double perovskite Sr2NdSbO6, evaluated at temperature T = 600 K; r2SCAN meta-GGA; grain-interior phonon thermal conductivity parallel to a at 100 nm grain size 1.4 W m⁻¹ K⁻¹; intragrain lattice thermal conductivity along b for a grain size of 100 nm 1.4 W m⁻¹ K⁻¹; κL along c in a single 100 nm grain 1.4 W m⁻¹ K⁻¹
CuCrSnS4 (Imma), evaluated at temperature T = 300 K; r2SCAN meta-GGA; grain-interior phonon thermal conductivity parallel to a at 100 nm grain size 3.8 W m⁻¹ K⁻¹; intragrain lattice thermal conductivity along b for a grain size of 100 nm 3.6 W m⁻¹ K⁻¹; κL along c in a single 100 nm grain 3.1 W m⁻¹ K⁻¹
GaTaO4 (Cmmm), evaluated at temperature T = 300 K; r2SCAN meta-GGA; grain-interior phonon thermal conductivity parallel to a at 100 nm grain size 8.6 W m⁻¹ K⁻¹; intragrain lattice thermal conductivity along b for a grain size of 100 nm 4.6 W m⁻¹ K⁻¹; κL along c in a single 100 nm grain 16 W m⁻¹ K⁻¹
Ba3HfZr2O9 (P-3m1), at 300 K; r2SCAN meta-GGA; grain-interior phonon thermal conductivity parallel to a at 100 nm grain size 4.0 W m⁻¹ K⁻¹; intragrain lattice thermal conductivity along b for a grain size of 100 nm 4.0 W m⁻¹ K⁻¹; κL along c in a single 100 nm grain 3.8 W m⁻¹ K⁻¹